Computed values

- freestanding monolayer β-antimonene with one adsorbed O atom: r²SCAN+rVV10 (remark: depends on the cell's size; not checked against measurements) defect formation energy in the neutral charge state, with the chemical potential set by O2 gas -1.41 eV
- free-standing 2H-MoS2 monolayer containing Fe_Mo beside V_S: HSE06 hybrid DFT (remark: a hybrid suits the metal reservoir poorly; a lower bound, as the guest's own compounds aren't counted; not checked against measurements) defect formation energy in the neutral charge state, Mo-rich limit, bulk bcc Fe as the Fe reservoir 3.96 eV, defect formation energy in the neutral charge state, S-rich limit, bulk bcc Fe as the Fe reservoir 2.50 eV
- Co substitutional at the Se site of freestanding single-layer 2H-WSe2: rev-vdW-DF2 (remark: not checked against measurements) formation energy when neutral (from hcp Co and solid Se) 3.80 eV
- I substitutional at the Te site of freestanding single-layer 2H-MoTe2: HSE06 hybrid DFT (remark: a lower bound, as the guest's own compounds aren't counted; not checked against measurements) neutral defect formation energy under Mo-rich conditions, with μ_I referenced to solid I 0.65 eV, neutral defect formation energy under Te-rich conditions, with μ_I referenced to solid I 1.15 eV